According to DFT (r2SCAN), HfNi2Zn3 [P6/mmm] has an interband ε_2 at 0.5 eV of 65, an interband ε_2 at 0.75 eV of 32, an interband ε_2 at 1 eV of 30, an interband ε_2 at 1.25 eV of 28, an interband ε_2 at 1.5 eV of 29 and an interband ε_2 at 2 eV of 15.
According to DFT (r2SCAN), CaAuGe [Imm2] has an abs. cross section per particle volume (small sphere in water, 400–700 nm) of 11 μm²/μm³ and an abs. cross section per particle volume (small sphere in water, 700–1350 nm) of 5.6 μm²/μm³.
At the DFT (r2SCAN) level, Dy3CuSnSe7 [P63] shows a ΔE(VB1–VB2) of 0.00 eV.
According to r2SCAN+rVV10, CsNaSn2Br6 [R3] has an electron band mass of 0.63 m_0.